r2SCAN run on Pt-Zn-Ga compound PtZn2Ga (No. 123) finished: resistivity times mean free path, ρλ (along c) = 11.15 10⁻¹⁶ Ω m²
r2SCAN run on Ca-Au-Ga-Al compound CaAuGaAl2 (No. 107) finished: resistivity times mean free path, ρλ (along c) = 14.23 10⁻¹⁶ Ω m²
r2SCAN run on ordered Hf2In0.5Al0.5 (No. 187), on the lattice of Sc4InAl finished: resistivity times mean free path, ρλ (along c) = 12.22 10⁻¹⁶ Ω m²
r2SCAN run on Nb2MoZn (P4/mmm) finished: resistivity times mean free path, ρλ (along c) = 18.93 10⁻¹⁶ Ω m²